Calculated properties

Within rev-vdW-DF2, an ordered monolayer of the phosphonic acid C4H11O3P (R-PO(OH)2 → RPO3H* + ½ H2, R = butyl) on pristine Nb(110) (remark: not checked against measurements; a small difference, which magnifies errors) is found to have a reaction energy per added molecule (on going from 3.72 to 4.34 per nm², negative if favourable) of -3.2 eV and a reaction energy per added molecule (on going from 4.34 to 5.21 per nm², negative if favourable) of -2.5 eV.
Mg on Al's site next to Zn on Al's site in α-Al2O3 in R-3c (in its lowest form at each charge) was studied in DFT (r2SCAN) (remark: the supercell may bias an open shell's anisotropy; not checked against measurements), where its lowest principal value of the elastic dipole (positive if it expands the crystal) (charge -1, Fermi level at the valence band top) equals 6.2 eV, its middle principal value of the elastic dipole (positive if it expands the crystal) (charge -1, Fermi level at the valence band top) equals 16.1 eV and its highest principal value of the elastic dipole (positive if it expands the crystal) (charge -1, Fermi level at the valence band top) equals 19.1 eV.
The band of the symmetric N-H stretch of NH2 bonded to Hf (one mode per cell) at the reacting site after the step O-HfBr3* + NH3 → O-HfBr2(NH2)* + HBr (earlier: HfBr4 binds at O-H and loses Br as HBr) on OH-terminated α-cristobalite SiO2(101) with 4.9 single Si-OH groups per nm² (1.6 nm² cell) was studied in DFT-PBEsol (remark: another conformer than in r2SCAN+rVV10; the product may have lower forms), where its mean length of the stretching bonds equals 1.025 Å.
gaseous BrCl (name: bromine monochloride) was studied in G0W0@ωB97X-D3(BJ)//ωB97X-D3(BJ) (remark: not checked against measurements), where its binding energy of occupied level 4 (counted from the highest, with levels of like energy grouped) equals 23.8 eV and its binding energy of occupied level 5 (counted from the highest, with levels of like energy grouped) equals 27.7 eV.
Ge-site N substitution at the I3 (T2) fault lying in the (0001) plane of germanium in P6_3/mmc (charge +1) was studied in PBEsol on rescaled r2SCAN geometries (VASP) (remark: not checked against measurements; the charge may not stay on the guest), where its segregation energy (on the site nearest the fault plane, negative if bound) equals -0.009 eV and its segregation energy (on the site near the fault that is lowest in r2SCAN, but not in this method, negative if bound) equals -0.002 eV.
Within r2SCAN ΔSCF on r2SCAN+rVV10 geometries, an N atom (bonded to 2 C and Sn; N-C 1.44 to 1.45 Å, N-Sn 2.07 Å) of intact adsorbed Sn(NMe2)4 on HfO2(-111) (monoclinic, hydroxylated, 2.3 terminal OH nm⁻² + 2.3 bridging OH nm⁻²) (coverage 0.76 per nm²) (remark: its lab check passed, but had no case like this; at best metastable, as a reacted form is lower) is found to have a core-level N 1s binding energy (from the vacuum level of the adsorbate-free surface, calibrated to one measured line) of 402.80 eV.
Within rev-vdW-DF2//r2SCAN+rVV10, the reaction Zr* + 4 F* + 2 H2O(g) → Zr vacancy + ZrF2(OH)2(g) + 2 HF(g) at a top Zr atom (originally bonded to 6 F; already out on the surface, 6.4 Å from its lattice site) on fluorinated monoclinic ZrO2(-111), with 18.0 F per nm² (in a rebuilt form of the surface, 1.33 nm² cell) (remark: r2SCAN+rVV10 missed its lab check on which materials etch; the surface has many rebuilt forms, and lower ones may exist; the surface is metastable, as it has a lower form) is found to have an overall reaction energy per atom removed of 3.06 eV.
Within transition-state theory on rev-vdW-DF2 on r2SCAN+rVV10 geometries, one Kr atom in non-crystalline Al3O3N (remark: not checked against measurements; a learned potential made the glass; uncertain by an order of magnitude or more; a real film may be far more permeable; in some cells a lower path may be missing, or what the saddle joins is unconfirmed, or the top is approximate, as no saddle converged, or the gas only turns or shifts at the saddle, or one of the path's saddles is unconfirmed, so the barrier may be too low) is found to have a log10 of the permeability in mol/(m s Pa) (dilute gas, 25 °C, median over 5 cells) of -130.2, a log10 of the permeability in mol/(m s Pa) (dilute gas, 200 °C, median over 5 cells) of -87.4 and a log10 of the permeability in mol/(m s Pa) (dilute gas, 400 °C, median over 5 cells) of -65.7.